PBE+D3 gives a CaMgS2(10-10) slab (R-3m, rhombohedral) (4.5 Å film) an ionization energy of 5.1 eV. DFT (PBEsol) gives AuAg3 (P63/mmc) a volume of 17 Å³/atom.